Calculated properties

tetragonal CaRh2Ge2 (space group I4/mmm) | HSE (remark: not checked against measurements) | Fermi surface area (both spin channels included) 16.4 Å⁻² | ⟨vF⟩ 8.65 ×10⁵ m/s | density of states at the Fermi level 0.219 states/(eV atom)
substitutional In on the Ga site in freestanding GaSe monolayer | HSE (remark: the defect holds the carrier little better than the perfect sheet does; the carrier is lower when delocalised; such values missed their lab check) | E(0/-) - E_VBM 3.23 eV | E_CBM - E(0/-) -0.38 eV | ε(0/-1) − E_vac -3.08 eV
wurtzite Al0.67Sc0.33N with Ga on 16.7% of the cation sites, (0001) film at -2% biaxial strain, one quasi-random Al24Sc16Ga8N48 cell, uniform polarization reversal through the layered hexagonal structure | GGA-PBEsol | spontaneous polarisation along c, taken as half the switched charge 124.3 μC cm⁻²
polar orthorhombic (Pca21) ZrO2 with Ga on 6.25% of the cation sites and Nb on 6.25% of the cation sites, stress-free, one quasi-random Zr28Ga2Nb2O64 cell, lowest unconstrained path found for polarization reversal in 32 formula units | r²SCAN (remark: not checked against measurements) | ferroelectric switching energy barrier 13.1 meV per formula unit
F⁻-induced Ge–Si bond scission in the SiGe model cluster GeH2(SiH3)-SiH3 in water, 3 further explicit waters, etchant at 1 mol/L, direct path with no adduct | ωB97M-V/C-PCM//B3LYP-D4 (remark: this method missed its lab check) | relative Gibbs energy of the pre-reactive complex (25 °C, separated reactants as zero) 43.6 kJ mol⁻¹ | Gibbs energy of the first transition state relative to the separated reactants (Ge-F forms, Ge-O forms and Ge-Si breaks, 25 °C) 164.7 kJ/mol | G_rel of the intermediate after bond scission and attachment of a new group to the center (25 °C, reference: separated reactants) 154.7 kJ mol⁻¹ | ΔG of TS2 vs. separated reactants (H transfer, 25 °C) 160.9 kJ mol⁻¹ | ΔG(separated reactants → product complex) at 25 °C 55.9 kJ mol⁻¹
cyclo[C(CH(CH2)(CH3))CHCC(CH3)(O)CHCH]* + O* → cyclo[C(CH(CH2)2)CHCC(CH3)(O)CHCH]* + OH* on Ru(10-15) | r²SCAN+rVV10//rev-vdW-DF2 (remark: not checked against measurements) | reaction energy relative to isolated adsorbed species, without coadsorbate interactions 0.38 eV
amorphous ternary oxide containing gallium and zinc in a mole ratio of 2 to 1, H atom (of a hydroxyl; nearest O at 0.985 and 1.81 Å; its O has Ga at 1.92 Å (which has 4 O), Zn at 2.01 Å (4 O), Zn at 2.18 Å (4 O)) at interstitial H (charge +1; as a hydroxyl; nearest metals Ga at 2.4 Å, Zn at 2.5 Å, Ga at 2.7 Å, Ga at 2.8 Å and Zn at 2.8 Å) | HSE06 on r²SCAN geometries (remark: such values missed their lab check, which had only other elements; a learned potential made the glass) | ²H QCC (C_Q) 0.234 MHz | EFG asymmetry parameter η 0.06
hydroxylated α-Al2O3(0001) surface with 15.3 bridging OH groups per nm², Ti atom (in C9H21O3Ti; bonded to 3 O, and to 3 O of the surface) of the adsorbed product of the step O-H* + Ti(OiPr)4 → O-Ti(OiPr)3* + iPrOH, coverage 0.73 per nm² | r²SCAN ΔSCF on r²SCAN+rVV10 geometries (remark: not checked against measurements; the product may have lower forms; less sure for a transition metal in a compound) | core-level Ti 2p3/2 binding-energy shift (relative to Ti bonded to 4 O in gaseous Ti(OiPr)4) -0.97 eV | initial-state part of the Ti 2p3/2 shift (relative to Ti bonded to 4 O in gaseous Ti(OiPr)4) 0.10 eV | final-state (screening) part of the Ti 2p3/2 shift (relative to Ti bonded to 4 O in gaseous Ti(OiPr)4) -1.07 eV